Task: estimate the BLYP result for the (010) surface plane of Cd2MgSSe2 (#71) (11.0 Å film) (remark: doubtful: it includes the strain energy of another functional's geometry).
Answer: surface energy 0.09 J/m²

Q: What does GGA-PBEsol give for the (010) surface plane of As2In2ORb2 (#12) (4.3 Å film)?
A: The surface energy is 0.47 J/m².

Q: What does HSE12s give for the (110) surface of RuCoGa2 (Fm-3m) (4.1 Å film) (remark: doubtful: it includes the strain energy of another functional's geometry)?
A: The surface energy is 0.71 J/m².

Q: What does BEEF-vdW give for the (110) surface plane of Al5Co2Ir2Ni (#10) (7.9 Å film) (remark: doubtful: it includes the strain energy of another functional's geometry)?
A: The surface energy is 2.57 J/m².

Q: What does GGA-PBEsol give for the (11-20) surface plane of LiO3Ru (#167) (7.6 Å film)?
A: The surface energy is 1.27 J/m².

Task: estimate the r2SCAN+SOC result for the (100) surface plane of Pd3Pt4 (#71) (6.9 Å film) (remark: doubtful: it includes the strain energy of another functional's geometry).
Answer: surface energy 1.96 J/m²

Q: What does GGA-PBEsol give for the (11-20) surface plane of NaSe2Sm (#166) (6.3 Å film)?
A: The surface energy is 0.73 J/m².

Q: What does mBEEF give for the (100) surface plane of BaGe3Rh (#107) (11.3 Å film) (remark: doubtful: it includes the strain energy of another functional's geometry)?
A: The surface energy is 0.79 J/m².

Q: What does OFR2 give for the (110) surface of GaAlNAs (Pmn21) (12.6 Å film) (remark: doubtful: it includes the strain energy of another functional's geometry)?
A: The surface energy is 0.91 J/m².

Task: estimate the N12 result for the (010) surface plane of BaCo2Ga5 (#71) (6.9 Å film) (remark: doubtful: it includes the strain energy of another functional's geometry).
Answer: surface energy 1.16 J/m²

Task: estimate the SevenNet-l3i5 (machine-learned potential) result for the (101) surface of RhAl8 (I4/mmm) (10.7 Å film).
Answer: surface energy 0.68 J/m²

Q: What does GGA-PBEsol give for the (100) surface plane of Al2Rh2Sr (#129) (4.3 Å film)?
A: The surface energy is 1.22 J/m².